Computed values

Formula; Case; Theory; Remark; Result
hydroxylated (0001) surface of wurtzite ZnO with 5.6 bridging OH groups per nm²; "Sn atom (in C7H19N2Sn; bonded to 2 N and C, and to 2 O of the surface) of the adsorbed product of the step O-H* + Sn(iPr)(NMe2)3 → O-Sn(iPr)(NMe2)2* + HNMe2, coverage 0.92 per nm²"; PBEsol ΔSCF on r²SCAN+rVV10 geometries; "not checked against measurements; the slab has an unscreened polarization field; the product may have lower forms"; core-level Sn 3d5/2 binding-energy shift (relative to Sn bonded to 3 N and C in gaseous Sn(iPr)(NMe2)3) -1.83 eV
Ge(100)-(2×1) with one OH and one H coadsorbed on each dimer in a non-alternating arrangement along the row; "Sn atom (in C6H18N3Sn; bonded to 3 N, and to O of the surface) of the adsorbed product of the step O-H* + Sn(NMe2)4 → O-Sn(NMe2)3* + HNMe2, coverage 0.78 per nm²"; r²SCAN ΔSCF on r²SCAN+rVV10 geometries; "not checked against measurements; the product may have lower forms; less sure, as electrons probably drifted into a level that the hole pulls down"; "Sn 3d5/2 BE shift referenced to Sn bonded to 4 N in the free tetrakis(dimethylamino)tin molecule -0.30 eV; final-state (screening) part of the Sn 3d5/2 shift (relative to Sn bonded to 4 N in gaseous Sn(NMe2)4) -1.15 eV"
bare Cu(100); "Sn atom (in C6H18N3Sn; bonded to 3 N, and to 2 Cu of the surface) of reacted Sn(NMe2)4 (split into C6H18N3Sn (on Cu) and C2H6N (on Cu)), coverage 0.99 per nm²"; r²SCAN ΔSCF on r²SCAN+rVV10 geometries; "not checked against measurements; other products may be lower"; "core-level Sn 3d5/2 binding-energy shift (relative to Sn bonded to 4 N in gaseous Sn(NMe2)4, after adding the adsorbate-free surface's work function) -1.45 eV; initial-state part of the Sn 3d5/2 shift (relative to Sn bonded to 4 N in gaseous Sn(NMe2)4, after adding the adsorbate-free surface's work function) 0.87 eV; final-state (screening) part of the Sn 3d5/2 shift (relative to Sn bonded to 4 N in gaseous Sn(NMe2)4, after adding the adsorbate-free surface's work function) -2.32 eV"